## Pd3AgS4 (P42/m, no. 84), B_S, 1 in every 16 substituted
HSE06 results
calculated gap between filled and empty levels: 0.000 eV

## MgV2O2F6 (C2, no. 5), F_i⁰, periodic cell with 33 atoms
PBE0 results
calculated gap between filled and empty levels: 1.600 eV
net spin moment of the cell: 5 μB
largest spin moment on one atom: 0.858 μB

## In4AlP3As2 (Imm2, no. 44), Al_As⁰, periodic cell with 30 atoms
PBEsol results
remark: doubtful: it relaxed to a cell whose proportions differ from the given one's by over 8%
calculated gap between filled and empty levels: 0.000 eV

## Ag2SO3 (P21/c, no. 14), Ga_S, 1 in every 8 substituted
DSH results
calculated gap between filled and empty levels: 1.704 eV
net spin moment of the cell: 1 μB
largest spin moment on one atom: 0.347 μB

## ilmenite-type NaMnCl3, V_Mn⁰, periodic cell with 30 atoms
DSH results
calculated gap between filled and empty levels: 3.110 eV
net spin moment of the cell: 23 μB
largest spin moment on one atom: 4.719 μB

## In6NPAs4 (C2, no. 5)
HSE06 results
calculated gap between filled and empty levels: 0.128 eV

## RuFeTe4 (P2/m, no. 10), V_Te⁰ (4-fold site), periodic cell with 24 atoms
LDA results
calculated gap between filled and empty levels: 0.000 eV

## MgZn3S4 (I-42m, no. 121), Sb_S, 1 in every 16 substituted
HSEsol results
calculated gap between filled and empty levels: 0.000 eV